DFT results

| formula | symmetry | case | method | remark | isotropic ¹⁹³Ir hyperfine coupling a [MHz] |
|---|---|---|---|---|---|
| sapphire (Al$_2$O$_3$) | - | Ir$_\text{Al}$ defect, charge -1, spin 1/2, about C1 symmetry, nucleus: Ir with 6 O at 2.04 to 2.27 Å, part of the defect and with the most spin | HSE06 | transition-metal guests' couplings missed their lab check; much of the isotropic part may be the PAW potential's error; the PAW potential made test molecules' isotropic parts too large; the orbital term is left out, and may be large; the isotropic part lacks core polarization; in a test radical the isotropic part was over 25% off the all-electron value | -12.3 |
| monoclinic ZrO2 | P21/c | Ir on Zr's site, charge 0, spin 1/2, about C1 symmetry, nucleus: Ir with 6 O at 1.94 to 2.12 Å, part of the defect and with the most spin | PBEsol on HSE06 geometries | transition-metal guests' couplings missed their lab check; much of the isotropic part may be the PAW potential's error; the PAW potential made test molecules' isotropic parts too large; the orbital term is left out, and may be large; the isotropic part lacks core polarization | -26.1 |
| wurtzite GaN | P63mc | Ir on Ga's site, charge +1, spin 1/2, about Cs symmetry, nucleus: Ir with 4 N at 1.97 to 2.00 Å, part of the defect and with the most spin | PBEsol on HSE06 geometries | transition-metal guests' couplings missed their lab check; much of the isotropic part may be the PAW potential's error; the PAW potential made test molecules' isotropic parts too large; the orbital term is left out, and may be large; the isotropic part lacks core polarization | -34.7 |